Simulation summary

At the r2SCAN ΔSCF level, the nearest metal to an H on metal at an O vacancy holding one H (charge -1; with two electrons trapped on metals) in amorphous Ga-Zn-O with Ga:Zn = 2:1 (remark: not checked against measurements; a learned potential made the glass; without the cell's charged background, about 0.2 eV higher per unit of positive charge; some sites may ionize in a larger cell; some sites include a lasting rearrangement of the glass) shows a mean shift in Ga 2p core-electron binding energy (ΔCEBE) across 20 sites where the atom is gallium, measured from that element's average in the defect-free film of -0.21 eV, a min. ΔBE(Ga 2p) (20 Ga sites, vs. mean Ga BE of the defect-free film) of -0.83 eV, a maximum ΔEB(Ga 2p) over 20 Ga-occupied sites, referenced to the mean for Ga in the defect-free film of 0.48 eV, an average Ga 2p BE shift for the 11 sites with 3 O and 1 H nearest neighbors (vs. the Ga mean in the defect-free film) of -0.18 eV and an average Ga 2p BE shift for the 9 sites with 4 O and 1 H nearest neighbors (vs. the Ga mean in the defect-free film) of -0.25 eV. According to HSE06 ΔSCF on r2SCAN geometries, a Ga atom (with a share of the trapped electrons; neighbours O at 1.90, 1.97, 1.97 and 2.00 Å; nearest metal Ga at 2.91 Å; 1.83 Å from the defect) at an O vacancy (charge 0; the missing O was bonded to 1 In and 2 Ga; nearest metals In at 1.6 Å, Ga at 1.8 Å, Ga at 2.1 Å, In at 2.9 Å and In at 3.6 Å) in non-crystalline In–Ga–Zn oxide with [In]:[Ga]:[Zn] = 2:3:1 (remark: not checked against measurements; a learned potential made the glass) has a XPS chemical shift ΔEb of the Ga 2p level relative to its mean in the defect-free film of -0.39 eV. According to LAK ΔSCF on r2SCAN geometries, a Ga atom (with a share of the trapped electrons; neighbours O at 1.86, 1.89 and 1.90 Å; nearest metal Ga at 2.35 Å; 1.77 Å from the defect) at an O vacancy holding one H (charge -1; as H on metal; the missing O was bonded to 3 Ga; nearest metals Ga at 1.8 Å, Ga at 1.8 Å, Ga at 1.9 Å, Zn at 3.6 Å and Ga at 3.6 Å) in amorphous Ga-Zn-O with Ga:Zn = 5:1 (remark: not checked against measurements; a learned potential made the glass; metals trap two of the electrons; without the cell's charged background, about 0.2 eV higher per unit of positive charge) has a XPS chemical shift ΔEb of the Ga 2p level relative to its mean in the defect-free film of -0.98 eV. At the HSE06 ΔSCF on r2SCAN geometries level, a Ga atom (with a share of the trapped electrons; neighbours O at 1.83 and 1.95 Å; H at 2.14 Å; nearest metal In at 2.68 Å; 2.06 Å from the defect) at an O vacancy holding one H (charge -1; as H on metal; the missing O was bonded to 3 Ga; nearest metals Ga at 1.5 Å, Ga at 2.1 Å, Ga at 2.4 Å, Ga at 3.7 Å and Ga at 3.8 Å) in amorphous In-Ga-Zn oxide (In:Ga:Zn = 1:4:1) (remark: not checked against measurements; a learned potential made the glass; metals trap two of the electrons, and in HSE06 such forms are almost never as stable as charge +1; without the cell's charged background, about 0.2 eV higher per unit of positive charge) shows a XPS chemical shift ΔEb of the Ga 2p level relative to its mean in the defect-free film of -0.36 eV. At the r2SCAN ΔSCF level, a random atom in non-crystalline In–Ga–Zn oxide with [In]:[Ga]:[Zn] = 1:2:1 (no defects) (remark: not checked against measurements; a learned potential made the glass) shows a Ga 2p XPS binding-energy shift from the element's mean in the defect-free film (16-site average) of 0.11 eV, a Ga 2p core-level shift (CLS) from the mean Ga 2p BE of the defect-free film, minimum across 16 sites of -0.33 eV, a maximum ΔEB(Ga 2p) over 16 sites, referenced to the mean for Ga in the defect-free film of 0.53 eV, a dispersion (1 s.d.) of gallium 2p core-level shifts among 16 sites of 0.22 eV, a mean shift in Ga 2p core-electron binding energy (ΔCEBE) across the 11 sites whose first coordination shell is 4 O, measured from the Ga average in the defect-free film of 0.13 eV and a mean shift in Ga 2p core-electron binding energy (ΔCEBE) across the 5 sites whose first coordination shell is 5 O, measured from the Ga average in the defect-free film of 0.06 eV. According to HSE06 ΔSCF on r2SCAN geometries, a Ga atom (neighbours O at 1.86, 1.94, 1.94, 1.97 and 1.99 Å; nearest metal Ga at 2.97 Å) in amorphous In-Ga-O with In:Ga = 1:1 (defect-free, melt-quenched sample 6) (remark: not checked against measurements; a learned potential made the glass) has a XPS chemical shift ΔEb of the Ga 2p level relative to its mean in the defect-free film of 0.13 eV. At the PBEsol ΔSCF on r2SCAN geometries level, the Be–vacancy complex (Be(Ga)–Vac(O)) in β-gallia [C2/m, #12] (charge +1, on the O site with 3 Ga at 1.84 to 1.94 Å and the Ga site with 4 O at 1.84 to 1.87 Å, atom: Ga with 5 O at 1.89 to 2.02 Å, 2.2 Å from the defect) (remark: such values missed their lab check, which had only other elements) shows a Ga 2p core-level shift relative to the same site in the perfect crystal of 0.85 eV and a Ga 2p binding energy minus its site-averaged value in the defect-free lattice of 0.78 eV.